Calculated properties

| Compound | Space group | System | Functional | Remark | Result |
|---|---|---|---|---|---|
| WO$_3$ | Im-3 | free carriers (electrons) | r2SCAN+SOC | The undoped crystal's own electrons and holes change the coefficient by 10 μV/K or more up to 10¹⁸ per cm³ at 900 K, and the second set's often at heavier doping and lower temperature too. Those values hang on the gap, and on giving electrons and holes the same relaxation time. r2SCAN usually makes a gap too narrow. HSE06 gives these bands a gap of 1.89 eV | highest power factor over relaxation time (300 K) 22 ×10¹⁰ W/(m K² s); highest power factor over relaxation time (600 K) 59 ×10¹⁰ W/(m K² s); highest power factor over relaxation time (900 K) 95 ×10¹⁰ W/(m K² s) |
| C$_6$H$_8$Cl$_2$N$_2$O$_2$Zn | Pc | mobile holes (h⁺) | HSE06+SOC | The holes are so heavy that they may hop rather than move in bands, which the calculation assumes | highest power factor over relaxation time (300 K) 8.8 ×10¹⁰ W/(m K² s); highest power factor over relaxation time (600 K) 8.2 ×10¹⁰ W/(m K² s); highest power factor over relaxation time (900 K) 6.5 ×10¹⁰ W/(m K² s) |
| α-LiBNH$_5$ | - | mobile holes (h⁺) | HSE06+SOC | - | highest power factor over relaxation time (300 K) 19 ×10¹⁰ W/(m K² s); highest power factor over relaxation time (600 K) 32 ×10¹⁰ W/(m K² s); highest power factor over relaxation time (900 K) 41 ×10¹⁰ W/(m K² s) |
| defect chalcopyrite ZnAl$_2$Se$_4$ | - | free carriers (electrons) | r2SCAN+SOC | - | highest power factor over relaxation time (300 K) 8.3 ×10¹⁰ W/(m K² s); highest power factor over relaxation time (600 K) 28 ×10¹⁰ W/(m K² s); highest power factor over relaxation time (900 K) 54 ×10¹⁰ W/(m K² s) |
| Ba$_2$PdO$_3$ | Immm | free carriers (electrons) | r2SCAN+SOC | The undoped crystal's own electrons and holes change the coefficient by 10 μV/K or more up to 10¹⁸ per cm³ at 300 K, up to 10¹⁹ at 600 K and up to 10²⁰ at 900 K, and the second set's often at heavier doping and lower temperature too. Those values hang on the gap, and on giving electrons and holes the same relaxation time. r2SCAN usually makes a gap too narrow. HSE06 gives these bands a gap of 1.70 eV | highest power factor over relaxation time (300 K) 15 ×10¹⁰ W/(m K² s); highest power factor over relaxation time (600 K) 43 ×10¹⁰ W/(m K² s); highest power factor over relaxation time (900 K) 66 ×10¹⁰ W/(m K² s) |
| UB$_2$O$_6$ | C2/c | free carriers (electrons) | r2SCAN+SOC | The electrons are so heavy that they may hop rather than move in bands, which the calculation assumes | highest power factor over relaxation time (300 K) 1.4 ×10¹⁰ W/(m K² s); highest power factor over relaxation time (600 K) 1.5 ×10¹⁰ W/(m K² s); highest power factor over relaxation time (900 K) 1.4 ×10¹⁰ W/(m K² s) |
| AgCu$_2$PS$_4$ | Pmn2$_1$ | free carriers (electrons) | r2SCAN+SOC | - | highest power factor over relaxation time (with a coefficient of at least 100 microvolt per K, 300 K) 12 ×10¹⁰ W/(m K² s) |
| Sr$_3$Ga$_2$O$_6$ | I4/mmm | free carriers (electrons) | r2SCAN+SOC | - | highest power factor over relaxation time (300 K) 3.0 ×10¹⁰ W/(m K² s); highest power factor over relaxation time (600 K) 8.4 ×10¹⁰ W/(m K² s); highest power factor over relaxation time (900 K) 14 ×10¹⁰ W/(m K² s) |
| Zn$_3$TeSe$_2$ | Cc | mobile holes (h⁺) | HSE06+SOC | - | highest power factor over relaxation time (300 K) 6.2 ×10¹⁰ W/(m K² s); highest power factor over relaxation time (600 K) 19 ×10¹⁰ W/(m K² s); highest power factor over relaxation time (900 K) 35 ×10¹⁰ W/(m K² s) |
| ZnIn$_2$SeS$_3$ | P1 | free carriers (electrons) | r2SCAN+SOC | - | highest power factor over relaxation time (300 K) 1.8 ×10¹⁰ W/(m K² s); highest power factor over relaxation time (600 K) 4.8 ×10¹⁰ W/(m K² s); highest power factor over relaxation time (900 K) 8.5 ×10¹⁰ W/(m K² s) |
| La2O2(O2) | C2/m | holes | r2SCAN+SOC | - | highest power factor over relaxation time (300 K) 20 ×10¹⁰ W/(m K² s); highest power factor over relaxation time (600 K) 28 ×10¹⁰ W/(m K² s); highest power factor over relaxation time (900 K) 30 ×10¹⁰ W/(m K² s) |
| KLiPO$_3$F·H$_2$O | P2$_1$/c | free carriers (electrons) | HSE06+SOC | - | highest power factor over relaxation time (300 K) 3.0 ×10¹⁰ W/(m K² s); highest power factor over relaxation time (600 K) 8.7 ×10¹⁰ W/(m K² s); highest power factor over relaxation time (900 K) 15 ×10¹⁰ W/(m K² s) |
| perovskite LaScO$_3$ | - | free carriers (electrons) | r2SCAN+SOC | - | highest power factor over relaxation time (with a coefficient of at least 100 microvolt per K, 300 K) 4.7 ×10¹⁰ W/(m K² s) |
| Y$_2$ZrO$_5$ | Pnma | mobile holes (h⁺) | HSE06+SOC | - | highest power factor over relaxation time (with a coefficient of at least 100 microvolt per K, 300 K) 8.8 ×10¹⁰ W/(m K² s) |
| BeCdSn$_2$P$_4$ | I-4 | free carriers (electrons) | r2SCAN+SOC | - | highest power factor over relaxation time (300 K) 12 ×10¹⁰ W/(m K² s); highest power factor over relaxation time (600 K) 43 ×10¹⁰ W/(m K² s); highest power factor over relaxation time (900 K) 78 ×10¹⁰ W/(m K² s) |
| AgAlSiTe$_4$ | I-4 | mobile holes (h⁺) | r2SCAN+SOC | - | highest power factor over relaxation time (300 K) 13 ×10¹⁰ W/(m K² s); highest power factor over relaxation time (600 K) 33 ×10¹⁰ W/(m K² s); highest power factor over relaxation time (900 K) 44 ×10¹⁰ W/(m K² s) |
| BaSn$_2$S$_3$ | P2$_1$/m | mobile holes (h⁺) | HSE06+SOC | - | highest power factor over relaxation time (300 K) 4.1 ×10¹⁰ W/(m K² s); highest power factor over relaxation time (600 K) 8.6 ×10¹⁰ W/(m K² s); highest power factor over relaxation time (900 K) 11 ×10¹⁰ W/(m K² s) |
| Sc$_3$PbB | Pm-3m | free carriers (electrons) | HSE06+SOC | - | highest power factor over relaxation time (300 K) 2.4 ×10¹⁰ W/(m K² s); highest power factor over relaxation time (600 K) 6.9 ×10¹⁰ W/(m K² s); highest power factor over relaxation time (900 K) 7.8 ×10¹⁰ W/(m K² s) |
| Cd$_2$(SO$_4$)(OH)$_2$ | C2/c | mobile holes (h⁺) | r2SCAN+SOC | - | highest power factor over relaxation time (300 K) 11 ×10¹⁰ W/(m K² s); highest power factor over relaxation time (600 K) 20 ×10¹⁰ W/(m K² s); highest power factor over relaxation time (900 K) 24 ×10¹⁰ W/(m K² s) |
| Na$_3$SnSi$_3$O$_9$F | C2/m | free carriers (electrons) | HSE06+SOC | - | highest power factor over relaxation time (300 K) 3.0 ×10¹⁰ W/(m K² s); highest power factor over relaxation time (600 K) 8.2 ×10¹⁰ W/(m K² s); highest power factor over relaxation time (900 K) 15 ×10¹⁰ W/(m K² s) |
| Mg$_2$InSbO$_6$ | R3 | free carriers (electrons) | HSE06+SOC | - | highest power factor over relaxation time (300 K) 2.4 ×10¹⁰ W/(m K² s); highest power factor over relaxation time (600 K) 6.6 ×10¹⁰ W/(m K² s); highest power factor over relaxation time (900 K) 12 ×10¹⁰ W/(m K² s) |
| BiInWO$_6$ | P-31c | mobile holes (h⁺) | r2SCAN+SOC | - | highest power factor over relaxation time (with a coefficient of at least 100 microvolt per K, 300 K) 2.9 ×10¹⁰ W/(m K² s); highest power factor over relaxation time (with a coefficient of at least 100 microvolt per K, 600 K) 9.3 ×10¹⁰ W/(m K² s) |
| SrAg$_2$GeSe$_2$S$_2$ | C2 | free carriers (electrons) | HSE06+SOC | - | highest power factor over relaxation time (300 K) 4.8 ×10¹⁰ W/(m K² s); highest power factor over relaxation time (600 K) 18 ×10¹⁰ W/(m K² s); highest power factor over relaxation time (900 K) 30 ×10¹⁰ W/(m K² s) |
| AgAlGe$_2$O$_6$ | C2/c | free carriers (electrons) | r2SCAN+SOC | - | highest power factor over relaxation time (300 K) 2.7 ×10¹⁰ W/(m K² s); highest power factor over relaxation time (600 K) 7.4 ×10¹⁰ W/(m K² s); highest power factor over relaxation time (900 K) 13 ×10¹⁰ W/(m K² s) |